DFT results

According to LDA, tetragonal CaAgCuSi2 (I-4m2) (remark: without LO-TO splitting) has a highest zone-center phonon of 450 cm⁻¹.
At the PBEsol level, MgGeN2 (I-42d) shows a lowest optical phonon at the zone centre (negative if imaginary) of 248.8 cm⁻¹, a mean electronic relative permittivity of 5.135, a mean lattice thermal conductivity at 300 K of 59.40 W/(m K), a lattice thermal conductivity across the c axis at 300 K of 58.04 W/(m K), a lattice thermal conductivity along the c axis at 300 K of 62.12 W/(m K) and a mean lattice thermal conductivity at 300 K with a single isotope of each element of 65.76 W/(m K).
At the WC level, rhombohedral RbAg2RhF6 (R-3) shows an elastic constant C33 of 49.21 GPa, an elastic constant C44 of 16.91 GPa, a Poisson's ratio (Hill average) of 0.360, a longitudinal speed of sound in a polycrystal of 3.571 km/s, a transverse speed of sound in a polycrystal of 1.669 km/s and an elastic Debye temperature of 219.9 K.
According to PBEsol+SOC, tetragonal La2NiO2 (I4/mmm) (at the lattice parameters of La2NiN2) has a density of states within about 0.2 eV of the Fermi level of 0.534 states/eV per atom.